Simulation summary

With PBE0-D3(BJ)//ωB97X-D3(BJ), we obtain for the gas-phase dissociative ionization e⁻ + WF6(SMe2) → WF6⁺ + Me2S + 2 e⁻ (remark: not checked against measurements) a thermochemical threshold energy at 0 K of 13.87 eV.
With B2GP-PLYP-D3(BJ)//ωB97X-D3(BJ), we obtain for the gas-phase dissociative ionization e⁻ + BMe2(OtBu) → BMe2 + OtBu⁺ (rearranged) + 2 e⁻ (remark: not checked against measurements) a thermochemical threshold energy at 0 K of 11.59 eV.
With PBE0-D3(BJ)//ωB97X-D3(BJ), we obtain for the gas-phase ion-pair formation e⁻ + Mo(CO)4(PMe3) → Mo(CO)3(PMe3)⁻ + CO⁺ + e⁻ (remark: not checked against measurements) a thermochemical threshold energy at 0 K of 14.72 eV.
Calculations on the electron-induced dipolar dissociation of gaseous MoO2H2 into H⁻ and rearranged MoO2H⁺ with B2GP-PLYP-D3(BJ)//ωB97X-D3(BJ) (remark: not checked against measurements) yield a thermochemical threshold energy at 0 K of 10.71 eV.
With B2GP-PLYP-D3(BJ)//ωB97X-D3(BJ), we obtain for the dissociative (e,2e) reaction of gas-phase CH3CHFCH3 leading to neutral CH3CHFCH2 and the H⁺ ion (parent molecule: 2-fluoropropane) (remark: this method's mean absolute error is over its lab check's limit) a thermochemical threshold energy at 0 K of 17.86 eV.
Calculations on the gas-phase dissociative ionization e⁻ + SiCpF3 → SiCpF2⁺ (rearranged) + F + 2 e⁻ with r²SCAN-D4//ωB97X-D3(BJ) (remark: not checked against measurements) yield a thermochemical threshold energy at 0 K of 13.45 eV.
With r²SCAN-D4//ωB97X-D3(BJ), we obtain for the gas-phase dissociative electron attachment e⁻ + CF3SO3H → CF3SO3 + H⁻ (parent molecule: trifluoromethanesulfonic acid) (remark: not checked against measurements) a thermochemical threshold energy at 0 K of 3.59 eV.
Calculations on the gas-phase ion-pair formation e⁻ + SiMe2(vinyl) → SiMe2⁺ + C2H3⁻ + e⁻ with B2GP-PLYP-D3(BJ)//ωB97X-D3(BJ) (remark: not checked against measurements) yield a thermochemical threshold energy at 0 K of 10.19 eV.
With ωB97M-V//ωB97X-D3(BJ), we obtain for the gas-phase dissociative electron attachment e⁻ + NiO2 → NiO⁻ + O (remark: not checked against measurements; unsure, as CCSD(T) disagrees; a ground state's spin is unsure) a thermochemical threshold energy at 0 K of 1.63 eV.
Calculations on WS⁺ formation from gas-phase WSCl (e⁻ + WSCl → WS⁺ + Cl + 2e⁻) with B2GP-PLYP-D3(BJ)//ωB97X-D3(BJ) (remark: not checked against measurements; spin-contaminated) yield a thermochemical threshold energy at 0 K of 12.21 eV.
With ωB97M-V//ωB97X-D3(BJ), we obtain for the production of OH⁻ plus TaF3 by dissociative attachment of a free electron to vapor-phase TaF3(OH) (remark: not checked against measurements) a thermochemical threshold energy at 0 K of 2.95 eV.
Calculations on the gas-phase dissociative ionization e⁻ + ZnEt(SMe) → ZnEt⁺ + SMe + 2 e⁻ with B2GP-PLYP-D3(BJ)//ωB97X-D3(BJ) (remark: not checked against measurements) yield a thermochemical threshold energy at 0 K of 10.21 eV.